Calculated properties

[PBE] PtPdSi (I-4m2), (100)-oriented surface, 10.2 Å thick layer (remark: doubtful): surface energy = 1.19 J/m²
[optB86b-vdW] WMoIn2As2 (C2/m), (010)-oriented surface, 8.3 Å thick layer (remark: doubtful: it includes the strain energy of another functional's geometry): surface energy = 1.07 J/m²
[AM05] NiCu (C2/m), (001)-oriented surface, 16.8 Å thick layer (remark: doubtful: it includes the strain energy of another functional's geometry): surface energy = 2.51 J/m²
[BLYP] TaVWSi6 (I4mm), (110) surface, 9.0 Å film (remark: doubtful: it includes the strain energy of another functional's geometry): surface energy = 1.52 J/m²
[MACE-MPA-0 (machine-learned potential)] Hf3CoPd2Ge3 (Amm2), (010) surface, 11.8 Å film: surface energy = 1.95 J/m²
[PBEsol] AlPb (C2/m), (100)-oriented surface, 21.1 Å thick layer: surface energy = 0.52 J/m²
[LAK] BiSb (R3m), (11-20)-oriented surface, 11.1 Å thick layer (remark: doubtful: it includes the strain energy of another functional's geometry): surface energy = 0.29 J/m²
[CHGNet 0.3.0 (machine-learned potential)] ZrN (P63/mmc), (10-10) surface, 11.0 Å film: surface energy = 0.95 J/m²
[PBEsol] TiP-type ZrAs, (11-20)-oriented surface, 5.7 Å thick layer: surface energy = 1.64 J/m²
[rSCAN] monoclinic ZrO2 (P21/c), (001)-oriented surface, 5.3 Å thick layer (remark: doubtful: it includes the strain energy of another functional's geometry): surface energy = 1.37 J/m² [experiment: ZrO2 (monoclinic, P21/c): mean surface energy = 3.4 J/m² (surface enthalpy, anhydrous surface, averaged over facets, calorimetry on nanoparticles)]
[rVV10] Pt (Fm-3m), (001) surface, 6.0 Å film (remark: doubtful: it includes the strain energy of another functional's geometry): surface energy = 2.03 J/m² [experiment: Pt (Fm-3m): mean surface energy = 2.28 J/m² (polycrystal)]
[PBEsol] Ta4InTe4Se4 (F-43m), (001) surface, 16.8 Å film (remark: doubtful: it includes the strain energy of another functional's geometry): surface energy = 0.32 J/m²
[RPBE] HfTiN2 (P-3m1), (10-10)-oriented surface, 5.3 Å thick layer (remark: doubtful: it includes the strain energy of another functional's geometry): surface energy = 1.50 J/m²
[PBE] Co (Fm-3m), (111)-oriented surface, 4.0 Å thick layer (remark: doubtful: it includes the strain energy of another functional's geometry): surface energy = 2.04 J/m² [experiment: Co (Fm-3m): mean surface energy = 2.282 J/m² (high temperature, near melting point)]
[PBEsol] Si9C (Imm2), (100)-oriented surface, 5.5 Å thick layer: surface energy = 1.28 J/m²
[EAM (force field)] CoFe (Cmmm), (010)-oriented surface, 8.1 Å thick layer: surface energy = 1.78 J/m²
[PET-OMat-S+D3(BJ) (machine-learned potential)] In2GaP3 (I-4m2), (100)-oriented surface, 8.1 Å thick layer: surface energy = 0.84 J/m²
[PBE+D3(BJ)] GaAl2PAs2 (Imm2), (010)-oriented surface, 18.0 Å thick layer: surface energy = 1.01 J/m²
[MACE-MPA-0 (machine-learned potential)] tetragonal GeO2, (001)-oriented surface, 7.3 Å thick layer: surface energy = 1.96 J/m²
[PET-OMat-S (machine-learned potential)] TiMoN (P3m1), (11-20) surface, 6.0 Å film: surface energy = 2.51 J/m²
[PBE] WP (P-6m2), (11-20)-oriented surface, 11.2 Å thick layer (remark: doubtful: it includes the strain energy of another functional's geometry): surface energy = 2.42 J/m²
[PET-MAD-S 1.6 (machine-learned potential)] Pb4SnSe5 (I4/mmm), (110)-oriented surface, 9.1 Å thick layer: surface energy = 0.31 J/m²
[vdW-DF] Li3As (Fm-3m), (110)-oriented surface, 15.2 Å thick layer (remark: doubtful: it includes the strain energy of another functional's geometry): surface energy = 0.77 J/m²
[PBE] V2N (I41/amd), (110) surface, 5.6 Å film (remark: doubtful: it includes the strain energy of another functional's geometry): surface energy = 2.76 J/m²
[PBEsol] KNaH2 (P4/mmm), (110)-oriented surface, 10.3 Å thick layer (remark: doubtful: it includes the strain energy of another functional's geometry): surface energy = 0.10 J/m²
[Vashishta (force field)] alpha-cristobalite SiO2 (P41212), (100)-oriented surface, 5.0 Å thick layer (remark: doubtful: this method may have relaxed the cell to another structure than the given one): surface energy = 0.44 J/m² [experiment: SiO2 (phase not stated): mean surface energy = 0.287 J/m² (surface free energy in vacuo)]
[r2SCAN] Ta3GeSi5 (C2), (001)-oriented surface, 6.6 Å thick layer (remark: doubtful: it includes the strain energy of another functional's geometry): surface energy = 2.50 J/m²
[PET-OMat-S (machine-learned potential)] Mn2SiGe (P21), (100) surface, 4.6 Å film: surface energy = 1.43 J/m²
[r2SCAN+D3(BJ)+SOC] Ba2N (R-3m), (11-20)-oriented surface, 6.0 Å thick layer (remark: doubtful: it includes the strain energy of another functional's geometry): surface energy = 0.46 J/m²
[PBEsol] Rh2Sn (Pnma), (100)-oriented surface, 5.5 Å thick layer: surface energy = 1.55 J/m²
[r2SCAN] zinc-blende AlAs (F-43m), (110)-oriented surface, 14.1 Å thick layer: surface energy = 0.86 J/m²
[PET-OMat-S (machine-learned potential)] In3PAs2 (P3m1), (11-20)-oriented surface, 8.5 Å thick layer: surface energy = 0.47 J/m²